r2SCAN+rVV10 run on wurtzite BeO alloyed with Mg at 25% of the cation sites, zero stress, single Be36Mg12O48 SQS, homogeneous polarization switching via the nonpolar h-BN-like phase (remark: not checked against measurements) finished: polarization reversal barrier = 237.9 meV per formula unit, reaction energy of polarization switching, E_final − E_initial, without dopant rearrangement = 7.2 meV per formula unit
r2SCAN+rVV10 run on HfO2 (polar orthorhombic Pca2₁) doped with Sc on 6.25% of the cation sublattice and charge-balanced by vacancies on 1.56% of O sites, (001) epitaxial film, biaxial strain of -1%, alloy modelled by one Hf30Sc2O63 SQS, spatially uniform switching via a tetragonal structure (remark: not checked against measurements) finished: polarization reversal barrier = 67.8 meV per formula unit, reaction energy of polarization switching, E_final − E_initial, without dopant rearrangement = 6.0 meV per formula unit, switched charge density along c divided by two (P_s) = 53.2 μC/cm²
LDA run on polar orthorhombic (Pca21) Hf0.5Zr0.5O2 with Sn on 6.25% of the cation sites, (001) film at +2% biaxial strain, one quasi-random Hf15Zr15Sn2O64 cell, uniform polarization reversal through the tetragonal structure (remark: not checked against measurements; the tetragonal structure is no minimum here, so the path may pass by others) finished: polarization reversal barrier = 53.2 meV per formula unit, reaction energy of polarization switching, E_final − E_initial, without dopant rearrangement = 1.5 meV per formula unit, switched charge density along c divided by two (P_s) = 48.0 μC/cm²
r2SCAN+rVV10 run on polar orthorhombic (Pca21) Hf0.5Zr0.5O2 with Ba on 3.12% of the cation sites and compensating vacancies on 1.56% of the O sites, (111) film at 0% biaxial strain, one quasi-random Zr16Hf15BaO63 cell, lowest unconstrained path found for polarization reversal in 32 formula units (remark: not checked against measurements) finished: polarization reversal barrier = 49.2 meV per formula unit
r2SCAN+rVV10 run on Hf0.5Zr0.5O2 (polar orthorhombic Pca2₁) doped with Zn on 3.12% of the cation sublattice and charge-balanced by vacancies on 1.56% of O sites, (111) epitaxial film, biaxial strain of 0%, alloy modelled by one Zr16Hf15ZnO63 SQS, spatially uniform switching via a tetragonal structure (remark: not checked against measurements) finished: polarization reversal barrier = 47.4 meV per formula unit, reaction energy of polarization switching, E_final − E_initial, without dopant rearrangement = 10.4 meV per formula unit, switched charge density along c divided by two (P_s) = 49.2 μC/cm², P_s (⊥ film plane) = 28.7 μC/cm²
PBEsol run on Hf0.5Zr0.5O2 (polar orthorhombic Pca2₁) doped with Sr on 6.25% of the cation sublattice and charge-balanced by vacancies on 3.12% of O sites, (001) film biaxially strained by +2%, one Hf15Zr15Sr2O62 SQS, P reversal in 32 f.u., lowest path found, path unconstrained (remark: not checked against measurements; the path passes a structure below both polar states) finished: polarization reversal barrier = 26.0 meV per formula unit
LDA run on Hf0.75Zr0.25O2 (polar orthorhombic Pca2₁) doped with Sc on 12.5% of the cation sublattice and charge-balanced by vacancies on 3.12% of O sites, 0 GPa, one Hf21Zr7Sc4O62 quasirandom supercell, spatially uniform +P to −P switching, cross-plane oxygen motion through Pbcm (remark: not checked against measurements) finished: polarization reversal barrier = 186.1 meV per formula unit, reaction energy of polarization switching, E_final − E_initial, without dopant rearrangement = 17.0 meV per formula unit, switched charge density along c divided by two (P_s) = 75.8 μC/cm²
r2SCAN+rVV10 run on Zn0.67Mg0.33O:Se (wurtzite, 4.17% of anion sites substituted), zero stress, one Zn32Mg16O46Se2 SQS supercell, best unconstrained minimum-energy path found for switching 48 f.u. (remark: not checked against measurements) finished: polarization reversal barrier = 57.7 meV per formula unit
r2SCAN run on polar Pca2₁ phase of HfO2 with 3.12 cat.% Si and 3.12 cat.% Ce, unstressed, one Hf30SiCeO64 SQS, uniform polarization inversion, polar → tetragonal → reversed polar (remark: not checked against measurements; the tetragonal structure is distorted) finished: polarization reversal barrier = 34.3 meV per formula unit, reaction energy of polarization switching, E_final − E_initial, without dopant rearrangement = -7.7 meV per formula unit, switched charge density along c divided by two (P_s) = 46.6 μC/cm²
r2SCAN run on Ca and Zr co-doped wurtzite GaN (16.7% and 16.7% of cation sites, respectively), ε = -2% (biaxial), (0001) film, Ga32Ca8Zr8N48 SQS supercell, collective wurtzite-to-wurtzite inversion via the layered-hexagonal geometry (remark: not checked against measurements) finished: polarization reversal barrier = 397.7 meV per formula unit, reaction energy of polarization switching, E_final − E_initial, without dopant rearrangement = -1.9 meV per formula unit, switched charge density along c divided by two (P_s) = 122.7 μC/cm²
r2SCAN run on polar orthorhombic (Pca21) Hf0.5Zr0.5O2 with Sr on 3.12% of the cation sites and compensating vacancies on 1.56% of the O sites, (001) film at -1% biaxial strain, one quasi-random Zr16Hf15SrO63 cell, lowest unconstrained path found for polarization reversal in 32 formula units (remark: not checked against measurements) finished: polarization reversal barrier = 31.9 meV per formula unit
HSE06 on r2SCAN+rVV10 geometries run on HfO2 in the polar orthorhombic Pca2_1 structure with La replacing 3.12% and Y replacing 3.12% of the cations, charge-balanced by vacancies on 1.56% of the O sites, unstressed, one Hf30LaYO63 SQS, uniform polarization inversion, polar → tetragonal → reversed polar (remark: not checked against measurements; the tetragonal structure is distorted) finished: polarization reversal barrier = 59.9 meV per formula unit
r2SCAN+rVV10 run on polar orthorhombic HfO2 (space group 29) with a cation-site Sn fraction of 6.25%, (111) epitaxial film, biaxial strain of +2%, alloy modelled by one Hf30Sn2O64 SQS, spatially uniform switching via a tetragonal structure (remark: not checked against measurements; the tetragonal structure is distorted) finished: polarization reversal barrier = 69.3 meV per formula unit, reaction energy of polarization switching, E_final − E_initial, without dopant rearrangement = 5.1 meV per formula unit, switched charge density along c divided by two (P_s) = 45.9 μC/cm², P_s (⊥ film plane) = 26.2 μC/cm²
PBEsol run on HfO2 (polar orthorhombic Pca2₁) doped with Ca on 6.25% of the cation sublattice and charge-balanced by vacancies on 3.12% of O sites, (111) film biaxially strained by -2%, one Hf30Ca2O62 SQS, P reversal in 32 f.u., lowest path found, path unconstrained (remark: not checked against measurements) finished: polarization reversal barrier = 24.1 meV per formula unit
HSE06 on r2SCAN+rVV10 geometries run on Ca and Zr co-doped wurtzite AlN (8.33% and 8.33% of cation sites, respectively), (0001) film biaxially strained by -3%, one Al40Ca4Zr4N48 SQS, P reversal in 48 f.u., lowest path found, path unconstrained (remark: not checked against measurements) finished: polarization reversal barrier = 76.3 meV per formula unit
r2SCAN+rVV10 run on wurtzite AlN with Mg on 12.5% of the cation sites and Hf on 12.5% of the cation sites, with the dopants confined to every second basal plane, stress-free, Al36Mg6Hf6N48 cell, lowest unconstrained path found for polarization reversal in 48 formula units (remark: not checked against measurements) finished: polarization reversal barrier = 76.3 meV per formula unit